First-principles data

With PBEsol, we obtain for Sn3GeCSi7 (space group Cm, monoclinic) (remark: doubtful: the cell and its end members may not have kept one structure) a formation energy referenced to the Cm phases of Sn3Ge2Si7 and Sn3C2Si7 of 68.13 meV atom⁻¹.